Simulation summary

Formula	Case	Functional	Remark	C1̄3 Fermi-contact coupling constant of the atom with the highest spin density, charge state -3 [MHz]
Si vacancy near the SiO₂/4H-SiC(11̄00) interface	0.2 Å into the 4H-SiC from interface 2, at a site bonded to 3 C + 1 O	HSE06	one site in one model; this method missed its lab check	114.5
a Si vacancy near the interface of Al2O3 on 4H-SiC(0001)	3.3 Å into the 4H-SiC from interface 1, the Si face, (0001), of 4H-SiC against Al2O3, at a site bonded to 4 C	HSE06	one site in one model; this method missed its lab check	131.0